- orthorhombic Rb2MnTe2 (Ibam): DFT (r2SCAN) formation energy -1.10 eV/atom
- tetragonal Li2BaCaH6 (P4/mmm): r2SCAN+rVV10 formation energy -0.60 eV/atom
- trigonal LiHfSe2 (P3m1): DFT (r2SCAN) magnetic moment 0.00 μB/atom
- monoclinic Y4Mg3Pt2 (P2/m): DFT (r2SCAN) density 5.96 g/cm³, energy above competing phases 46 meV/atom, cohesive energy 4.33 eV/atom, states at Fermi level 0.69 per eV per atom
- rhombohedral NiCoPt2O6 (R3): r2SCAN+U density 9.37 g/cm³, energy above competing phases 34 meV/atom
- monoclinic BeMn2O4 (P2_1/c): r2SCAN+U largest atomic moment 3.40 μB, magnetisation 0.00 T, lead of parallel spins over the best other order -11 meV per magnetic atom
- orthorhombic CaLa2ZrO6 (Ibca): hybrid DFT (HSE06) theoretical least direct gap 4.42 eV
- tetragonal YMn4Ag3 (P4/mmm): DFT (r2SCAN) largest atomic moment 4.06 μB, magnetisation 0.00 T, size of the spin polarisation at Fermi level 0.0 %, lead of parallel spins over the best other order -273 meV per magnetic atom
- Cs2SrCaBr6 (C2/m): optB86b-vdW density 3.80 g/cm³, energy above competing phases 8 meV/atom
- monoclinic CrSbF8 (C2/m): r2SCAN+U volume 15.4 Å³/atom
- cubic MnCoIrGe (F-43m): DFT (r2SCAN) density 12.10 g/cm³, energy above competing phases -8 meV/atom, cohesive energy 5.09 eV/atom, states at Fermi level 0.25 per eV per atom
- half-Heusler LiAlGe: DFT (r2SCAN) formation energy -0.36 eV/atom
- LiCuO2 (P3m1): DFT (r2SCAN) volume 8.8 Å³/atom
- monoclinic BeB7 (C2/m): r2SCAN+rVV10 formation energy -0.09 eV/atom
- hexagonal Sc6AlSn (P-6m2): DFT (PBE) largest atomic moment 0.32 μB, magnetisation 0.18 T, size of the spin polarisation at Fermi level 16 %, lead of parallel spins over the best other order 2 meV per magnetic atom
- monoclinic Rb3Pt2Sc3S10 (Cm): r2SCAN+rVV10 volume 25.0 Å³/atom
- LaMg2RuO6 (P21): DFT (r2SCAN) largest atomic moment 1.52 μB, magnetisation 0.00 T, lead of parallel spins over the best other order -23 meV per magnetic atom
- orthorhombic SnGeF8 (Amm2): r2SCAN+rVV10 magnetic moment 0.00 μB/atom
- trigonal CaMn2Bi2 (P-3m1): r2SCAN+rVV10 formation energy -0.41 eV/atom
- defect chalcopyrite CdAl2Te4: DFT (r2SCAN) formation energy -0.59 eV/atom
- CsLiPt (P63/mmc): hybrid DFT (HSE06) theoretical band gap 1.04 eV
- cubic NaLi2P (Fm-3m): hybrid DFT (HSE06) theoretical least direct gap 3.26 eV
- hexagonal Co2BiTe (P-6m2): r2SCAN with spin-orbit coupling in second variation orbital moment of the most magnetic atom in r2SCAN 0.055 μB
- hexagonal TaV4P5 (P-6m2): DFT (r2SCAN) volume 13.8 Å³/atom